Calculated properties

* homogeneous gas reaction Sn(CH<sub>3</sub>)<sub>4</sub> + GeH<sub>2</sub> → Sn(GeH<sub>2</sub>CH<sub>3</sub>)(CH<sub>3</sub>)<sub>3</sub> (bond insertion): CCSD(T)//ωB97X-D3(BJ) enthalpy change from reactants to products at 298 K -205.4 kJ mol⁻¹
* substrate-free (100) film of beta-Ga<sub>2</sub>O<sub>3</sub> (C2/m) made up of 6 cationic layers, indexed on a 12.2 × 3.0 × 5.8 Å cell, 2×1 supercell, clean, 1 In substituting for Ga per 35 Å² cell in the outermost cation layer: one-shot HSE06 on r²SCAN+rVV10 orbitals and geometries (remark: not checked against measurements; the k-mesh can miss a band edge) ionisation energy at the face closer to the dopants 7.67 eV, E<sub>vac</sub> − E<sub>VBM</sub> at the far surface 7.94 eV, electron affinity χ on the dopant side 3.87 eV, electron affinity E<sub>ea</sub> of the film face away from the dopants 4.14 eV, theoretical energy gap (counting any surface states) 3.80 eV
* CH<sub>3</sub>CH(CH<sub>3</sub>)OH* dissociation into CH<sub>3</sub>C(CH<sub>3</sub>)OH* + H* on the Rh(111) surface at an acac coverage of 1.9 nm⁻², 1.57 nm² cell, acac: acetylacetonate: r²SCAN+rVV10//rev-vdW-DF2 (remark: the same calculation in rev-vdW-DF2 missed its lab check on clean surfaces' barriers; the barrier may be too high, as the path starts above the reactants' lowest state; the slab's lower magnetic state isn't used; the clean surface's cell may differ in width) E<sub>TS</sub>(covered) − E<sub>TS</sub>(clean), both relative to the gas phase 0.11 eV
* hydroxylated (101) face of α-cristobalite SiO<sub>2</sub> with 4.9 OH nm⁻² present as single silanols, band of the Si-O stretch of OH bonded to Hf and Si (one mode per cell) at the reacting site before the step O-HfCl3* + iPrOH → O-HfCl2(OiPr)* + HCl (earlier: HfCl4 binds at O-H and loses Cl as HCl), cell covering 1.6 square nanometres: DFT-PBEsol d<sub>avg</sub> of the bonds involved in the stretching mode 1.685 Å
* amorphous In-Ga-Zn oxide (In:Ga:Zn = 3:2:1), In atom (bonded to 6 O at 2.09 to 2.28 Å), defect-free, quenched sample 8: DFT-r2SCAN (remark: such values missed their lab check, which had only other elements; a learned potential made the glass) ¹¹⁵In quadrupolar coupling constant C_Q -195 MHz, EFG tensor asymmetry 0.55
* AlH(CH<sub>3</sub>)<sub>2</sub>* → AlH(CH<sub>3</sub>)* + CH<sub>3</sub>* on the Al/Co-terminated CoAl(110) surface with 14.3 preadsorbed Al atoms/nm², 0.91 nm² of surface per periodic cell: harmonic transition-state theory on rev-vdW-DF2 (remark: this method missed its lab check on clean surfaces' barriers; it may split as it lands) log10 of the forward rate constant in s⁻¹ at 200 °C 11.5, log10 of the forward rate constant in s⁻¹ at 300 °C 11.7, log10 of the forward rate constant in s⁻¹ at 400 °C 11.9
* bare Si(100), with buckled dimers (p(2×2)), reaction SiH2I2 → SiH2I* + I* (dissociative adsorption), 1.18 nm² cell: rev-vdW-DF2//r²SCAN+rVV10 (remark: not checked against measurements) E<sub>ads</sub> before reaction (negative = bound) -0.88 eV, energy of reaction from isolated reactants to product -2.93 eV
* a single Y adatom on Ir(100): RPBE (remark: the same calculation in r2SCAN+rVV10 missed its lab check on barriers) lowest hopping diffusion barrier 0.660 eV
* bare Ru(0001), band of the C-H stretch of CH bonded to two C and Ru (the lower in wavenumber of 2 such; 4 modes per cell) at the reacting site after the step RuCp2 → Ru(C5H5)* + C5H5*, 1.0 nm² cell: r²SCAN+rVV10 (remark: not checked against measurements; the product may have lower forms) IR band intensity per simulation cell (electric field along the surface normal) 1.3 km/mol
* the first intermediate in the aqueous cleavage of the Si-Ge bond of SiF3-Ge(GeH3)3 (a cluster model of SiGe) by water, 3 further explicit waters, in pure water, associative path; at this point: adduct: ωB97M-V/SMD//B3LYP-D4 Wiberg bond index of the Si–Ge bond to the leaving group 0.84, partial charge on the central Si from IAO population analysis 1.71 e, IAO-derived partial atomic charge on the Ge being displaced -0.23 e, Wiberg bond order (WBO) of the new silicon–oxygen bond 0.66
* reactant complex (RC) for the ligand-exchange reaction MoI<sub>4</sub> + SiCl<sub>4</sub> → MoClI<sub>3</sub> + SiCl<sub>3</sub>I in the gas phase, 2S+1 = 3: PBE0-D3(BJ)//ωB97X-D3(BJ) (remark: not checked against measurements) relative enthalpy at 298 K (vs. separated reactants) -14.5 kJ mol⁻¹
* gallium(III) nitride, defect pair of a vacancy on the Ga sublattice and a Si substitutional on Ga, q = 0, point group C1: DFT-r2SCAN (remark: the ground state's spin is unsure) defect bond length d_Si-N (shortest) 1.696 Å, total spin moment m<sub>spin</sub> 2 μB
* a 2-atom Mo cluster on bare monoclinic ZrO2(-111), lowest form found, unreacted with the surface: rev-vdW-DF2 (remark: the same calculation in r2SCAN+rVV10 missed its lab check) energy per atom relative to the bulk metal 3.15 eV, energy released per atom on forming the adsorbed cluster from free gas-phase atoms (positive if exothermic) 3.61 eV
* MgO in Fm-3m, Ti on Mg's site next to a vacancy of O, in its lowest form at each charge: DD-r²SCAN (remark: the supercell may bias an open shell's anisotropy; not checked against measurements) min. slope of formation energy vs. (001) biaxial tensile strain across orientational variants of the defect, charge 0 -94 meV/%, (dE_f/dε_∥)_max over orientations, (001) biaxial strain, tension positive, q = 0 -64 meV/%, minimum ∂E<sub>form</sub>/∂ε over orientations, uniaxial tension along [110] with lateral relaxation, charge state 0 -44 meV/%, highest slope of formation energy vs. tensile strain among defect orientations, uniaxial stress along [110], charge 0 -30 meV/%
* dissociation of adsorbed SiH<sub>3</sub>Cl into adsorbed SiH<sub>3</sub> and Cl on the O-covered, Si-terminated Mo<sub>3</sub>Si(110) surface (17.0 O nm⁻²), 1.35 nm² of surface per periodic cell: harmonic transition-state theory on optB88-vdW//rev-vdW-DF2 (remark: the same calculation in rev-vdW-DF2 missed its lab check on clean surfaces' barriers; the layer has a lower arrangement that the search missed; the barrier may be too high, as the path starts above the reactants' lowest state; the surface itself rearranges; counts from the reactant's rearranged layer; the top may be too high, as its layer is in a higher form than the reactant's; the search may have missed a lower arrangement of the layer; may include a further rebuilding of the surface) log10 of the unblocked reaction probability per gas-surface encounter at 300 °C (no blocking by the layer) -26.0
* HfO<sub>2</sub>:Ho (Pca2₁, 18.8% cation-site substitution, 4.69% of O sites vacant for charge balance), mechanically free, single Hf<sub>26</sub>Ho<sub>6</sub>O<sub>61</sub> SQS, monodomain, long axis as 1, polarization as 3, sign of P taken from the fluorite reference: r²SCAN+rVV10 (remark: not checked against measurements; the polar phase is strongly distorted) piezoelectric coefficient d<sub>33</sub> -1.1 pm/V, piezoelectric coefficient d<sub>31</sub> 2.5 pm/V, piezoelectric coefficient d<sub>32</sub> -0.5 pm/V, piezoelectric coefficient d<sub>15</sub> 5.0 pm/V, piezoelectric coefficient d<sub>24</sub> 8.8 pm/V, thin-film piezoelectric coefficient d33,f along c, substrate-clamped -0.45 pm/V
* corundum (aluminium oxide), defect pair of interstitial Cu and a Ca substitutional on Al, charge -1, spin 1/2, about C3 symmetry, nucleus: O with 3 Al at 1.79 to 1.88 Å and 1 Cu at 2.10 Å, 2.46 Å from the atom with the most spin, mean of 3 alike: DFT-HSE06 (remark: this charge is never the stable one) ¹⁷O isotropic hyperfine coupling constant -165 MHz, axial component of the ¹⁷O hyperfine tensor, (A∥ − A<sub>iso</sub>)/2 -14.2 MHz, Voronoi spin population of the atom 0.101 electrons, s-projected spin magnetization within the atom's PAW sphere 0.017 electrons, p-projected spin magnetization within the atom's PAW sphere 0.065 electrons
* B on Si's site with added H near the SiO<sub>2</sub>/Si(001) interface, model 2, depth in Si = 8.0 Å, relative to interface 1: TASK (remark: one site in one model; shallow levels aren't counted) charge state stable for all Fermi levels in the Si band gap 0.00 e
* the gas-phase dissociative ionization e⁻ + AlMe(NiPr2) → Al(NiPr2)⁺ + CH3 + 2 e⁻: CCSD(T)//ωB97X-D3(BJ) (remark: not checked against measurements) E<sub>th</sub> (thermochemical, 0 K) 9.12 eV
* Hf(cyclo[CCHCHCHCH])Cp(NH)Cl adsorbed on Hf/N-terminated HfN(100): rev-vdW-DF2 (remark: this method missed its lab check) reaction energy of formation from solid hafnium and the gases CH<sub>4</sub>, HCl, NH<sub>3</sub> and H<sub>2</sub> 4.69 eV
* trisilylamine adsorbed on bare wurtzite ZnO(10-10), molecular adsorption, coverage 0.75 nm⁻²: rev-vdW-DF2//r²SCAN+rVV10 (remark: not checked against measurements; at best metastable, as a reacted form is lower in r2SCAN+rVV10) E<sub>ad</sub> (negative values indicate attraction to the surface) -1.06 eV
* a free-standing (001) film of 6 cation layers cut from monoclinic (P21/c) Hf0.5Zr0.5O2, Hf and Zr in alternate planes, 2×1 cell, bare, doped with 2 Ga for Hf and 1 O vacancy per 53 Å² cell, dopants in the outermost cation layer at the face with the lower vacuum level before doping: r²SCAN on r²SCAN+rVV10 geometries (remark: not checked against measurements) incorporation energy per Ga dopant from β-Ga<sub>2</sub>O<sub>3</sub>, with monoclinic HfO<sub>2</sub> as by-product -0.151 eV per Ga, vacuum-level shift on doping at the face where the level was initially higher minus that at the face where it was initially lower -0.49 eV
* amorphous mixed oxide of indium, gallium and zinc in the atomic proportions 2:2:1, Ga atom (bonded to 4 O; 3.81 Å from the defect) at interstitial H (charge +1; as a hydroxyl; nearest metals In at 2.7 Å, Zn at 2.9 Å, In at 3.0 Å, Zn at 3.0 Å and In at 3.0 Å): DFT-r2SCAN (remark: not checked against measurements; a learned potential made the glass; includes a lasting rearrangement of the glass; without the cell's charged background, about 0.2 eV higher per unit of positive charge; with the core hole its sign may differ) initial-state contribution to the Ga 1s binding energy shift from the average over Ga atoms in the defect-free film 0.09 eV, initial-state Ga 1s core-level binding energy shift relative to the same atom in the defect-free structure -0.22 eV
* amorphous gallium zinc oxide with an atomic Ga:Zn ratio of 1:5, O atom (bonded to 1 Ga and 2 Zn; 2.88 Å from the defect) at interstitial H (charge -1; as H on metal; nearest metals Zn at 1.6 Å, Zn at 1.7 Å, Zn at 3.1 Å, Zn at 3.5 Å and Ga at 3.5 Å): DFT-r2SCAN (remark: not checked against measurements; a learned potential made the glass; usually not the lowest form at this charge; includes a lasting rearrangement of the glass; without the cell's charged background, about 0.2 eV higher per unit of positive charge; with the core hole its sign may differ) initial-state contribution to the O 1s binding energy shift from the average over O atoms in the defect-free film -0.40 eV, initial-state O 1s core-level binding energy shift relative to the same atom in the defect-free structure -0.38 eV
* a-InGaZnO<sub>4</sub> model prepared by cooling at 3 K/ps, O atom (bonded to 1 In and 3 Zn at 1.91 to 2.17 Å), melt-quench model no. 6, without defects: HSE06 on r²SCAN geometries (remark: such values missed their lab check; a learned potential made the glass) C_Q (e²qQ/h) of ¹⁷O 1.73 MHz
* initially adsorbate-free β-Si<sub>3</sub>N<sub>4</sub>(0001) surface in a rearranged configuration, with N atoms replaced at an areal density of 2.7 nm⁻², each by 3 Br, reaction N(surface) + 3 HBr(g) → 3 Br(surface) + NH3(g), simulation cell with a 1.50 nm² cross-section parallel to the surface: rev-vdW-DF2//r²SCAN+rVV10 (remark: not checked against measurements; a rebuilt layer, which a real surface needn't reach; its edge-sharing tetrahedra may be unusually reactive) avg. reaction energy, zero to current coverage -4.56 eV, mean energy change of the reaction on going from 2.0 nm⁻² to this coverage 2.32 eV
* reaction AlI3* → AlI2* + I* on Al-terminated θ-CuAl2(001) precovered with 3.8 (Cp) per nm², 1.83 nm² of surface per periodic cell: harmonic transition-state theory on r²SCAN+rVV10//rev-vdW-DF2 (remark: the same calculation in rev-vdW-DF2 missed its lab check on clean surfaces' barriers; the search may have missed a lower arrangement of the layer; no saddle, and the path may rise further; may be too fast, as any rise to the separated fragments isn't counted) log10 of the unblocked reaction probability per gas-surface encounter at 300 °C (no blocking by the layer) -9.3
* GeO<sub>2</sub> glass, reaction Ge-O + CH3OH → Ge-OCH3 + H-O of one molecule with one Ge-O bond, lowest identified by screening such bonds: rev-vdW-DF2 on r²SCAN+rVV10 geometries (remark: the same calculation in r2SCAN+rVV10 missed its lab check on reaction energies; a learned potential made the glass; the attacked bond doesn't fully break) ΔE<sub>r</sub> with respect to the isolated gas molecule and the empty glass host (exothermic if < 0) -0.82 eV
* hydroxylated tetragonal SrTiO<sub>3</sub>(001) (SrO termination, reconstructed) with Sr-Sr bridging OH and lattice OH, after adsorbing 6.6 HCl per nm², reaction HCl(g) → HCl(surface, split or whole), simulation cell with a 1.21 nm² cross-section parallel to the surface: RPA@PBEsol//r²SCAN+rVV10 (remark: not checked against measurements; a rebuilt layer, which a real surface needn't reach) avg. reaction energy, zero to current coverage -1.53 eV
* the reactant complex of the gas-phase insertion SnCl2 + GeH2 → Sn(GeH2Cl)Cl, singlet: ωB97X-D3(BJ) length of the Sn–Cl bond that is cleaved in the reaction 2.53 Å, Sn-Cl MBO (bond broken on reaction) 0.58, Sn–Ge separation for the bond created by the reaction 3.17 Å, Mayer bond order of the new Sn–Ge bond made by the reaction 0.27, Ge–Cl separation for the bond created by the reaction 2.41 Å, Mayer bond order of the new Ge–Cl bond made by the reaction 0.55
* interstitial H near the a-HfO<sub>2</sub>/a-Al<sub>2</sub>O<sub>3</sub> interface, on the a-Al<sub>2</sub>O<sub>3</sub> side, 1.1 Å from interface 1, bonds: 1 O at charge +1, 1 Al and 1 Hf at charge -1: TASK (remark: one site in one model; its depth differs with its charge; the same calculation in HSE06 missed its lab check) defect effective U parameter centered on charge state 0 -3.79 eV
* VSi2 in P6222, free-standing 0.74 nm thick (10-11) film, 16 atomic layers, both faces Si-terminated and cut 0.60 Å above the next Si layer, 300 K, current along [11-2-3]: PBEsol on rescaled r²SCAN geometries (remark: not checked against measurements; functionals differ widely on its moments) ballistic conductance divided by width (G<sub>b</sub>/W) 2.76 G₀/nm, ballistic conductance normalised to cross-sectional area 0.289 ×10¹⁵ S/m², (G<sub>bal</sub>/A)/(G<sub>bal</sub>/A)_bulk 0.615, σ/σ<sub>bulk</sub> (same constant τ) 0.248